Calculated properties

crystal	system	functional	remark	result
a Si dangling bond (backed by three O) near the interface of SiO2 on Si(001) (model 2)	2.6 Å into the amorphous SiO2 from interface 1, total charge 0, reaction: Si-H + HF → Si-F + H2	HISS + transition-state theory with a kT/h prefactor	one path at one site in one model; not checked against measurements	log10 of the zero-point-corrected forward rate per second (at 125 °C) -7.1; log10 of the zero-point-corrected forward rate per second (at 400 °C) 1.3; log10 of the zero-point-corrected reverse rate per second (at 125 °C) -24.5; log10 of the zero-point-corrected reverse rate per second (at 400 °C) -9.0
a C dangling bond (backed by three Si) near the interface of SiO2 on the polar faces of 4H-SiC	0.8 Å into the 4H-SiC from interface 2, the C face, (000-1), of 4H-SiC against SiO2, total charge 0, reaction: C-H + H2O → C-OH + H2	HSE06 + transition-state theory with a kT/h prefactor	one path at one site in one model; an end point may not be fully relaxed; the reactants have a lower arrangement; not checked against measurements	log10 of the zero-point-corrected forward rate per second (at 125 °C) -63.3; log10 of the zero-point-corrected forward rate per second (at 400 °C) -31.9